First-principles data

GGA-PBEsol gives orthorhombic SrRh2B2 in Fddd an electron-phonon coupling constant λ of 0.201 and an electrons' mean free path at 300 K of 11.17 nm.